DFT results

LDA run on ordered Mg0.5Cd0.5Se (space group I-42d) finished: computed VBM–CBM gap = 1.57 eV
PBEsol run on ordered CsAuBr1.5Cl1.5 (space group Fmm2) finished: directionally averaged hole effective mass (harmonic mean) = 0.127 mₑ
r2SCAN run on CuFe5Se6 (space group R-3), biaxial ε∥ = +1.5%, (0001) plane finished: average DOS within approximately ±0.4 eV of the Fermi level = 0.824 states/eV per atom, spin polarization ratio near the Fermi energy = -29.18 %, maximum spin magnetic moment on a single atom = 3.093 Bohr magnetons
PBEsol run on Bi4CdSnTe8, two-dimensional (2D) nanosheet (remark: doubtful: the gap is so narrow that the bands may be inverted) finished: average electron effective mass = 0.11 mₑ